{"compound": "In2PSb", "space_group": "P-4m2", "system": "neutral P vacancy defect, 32-atom host supercell, chemical potentials taken from the elemental phases", "method": "MACE-MPA-0+D3(BJ) (machine-learned potential)", "formation energy [eV]": 1.22}
{"compound": "GeN4Si2", "space_group": "Cc", "system": "neutral Li interstitial defect, 28-atom host supercell, chemical potentials taken from the elemental phases", "method": "GGA-PBEsol", "formation energy [eV]": 3.43}
{"compound": "Fe2P-type dipalladium silicide", "system": "Al-on-Si substitution (site 2 of 2), doped with 11.1% aluminum", "method": "GGA-PBEsol", "cell length a [angstrom]": 6.489, "lattice parameter c [angstrom]": 3.444, "avg. dopant–NN distance (9 neighbors) [angstrom]": 2.506, "lattice volume change on a per-atom basis [%]": 0.503}
{"compound": "scandium orthoaluminate", "space_group": "R3c", "system": "(11-20) surface, t_film = 5.1 Å", "method": "GGA-PBEsol", "E_vac − E_VBM [eV]": 6.48}
{"compound": "Cd3ZnS4", "space_group": "P-43m", "system": "neutral Cd vacancy, 32-atom cell, from the pure elements", "method": "r²SCAN", "formation energy [eV]": 4.43}
{"compound": "In2SSe", "space_group": "R3m", "method": "PBE+D3(BJ)", "cell length a [angstrom]": 3.960, "lattice parameter c [angstrom]": 24.52}
{"compound": "BiCu", "space_group": "P63/mmc", "system": "(10-10) surface, t_film = 15.0 Å", "method": "GGA-PBEsol", "density of states N(E) averaged over approximately EF ± 0.2 eV [states/eV per atom]": 0.329}
{"compound": "rocksalt stannous selenide", "system": "(110) surface, t_film = 4.2 Å", "method": "DFT-LDA", "remark": "doubtful: it includes the strain energy of another functional's geometry", "surface energy per unit area [J/m2]": 0.31}
{"compound": "O2PbSn", "space_group": "P4mm", "system": "free-standing 2D crystal, 5-layer", "method": "rev-vdW-DF2", "energy of cleavage [J/m2]": 0.78}
{"compound": "GaInP2", "space_group": "Pmn21", "system": "(100) surface, t_film = 6.1 Å", "method": "PBEsol+D3(BJ)", "E_vac − E_VBM [eV]": 5.57}
{"compound": "AgCo", "space_group": "P-6m2", "system": "(11-20) surface, t_film = 5.4 Å", "method": "GGA-PBE", "electron spin polarization in an energy window around EF [%]": -71.38, "largest on-site spin moment [Bohr magnetons]": 1.860}
{"compound": "AgCuAl", "space_group": "I4mm", "method": "MACE-MPA-0 (machine-learned potential)", "C44 [GPa]": 63.03, "Poisson's ratio (Hill)": 0.394}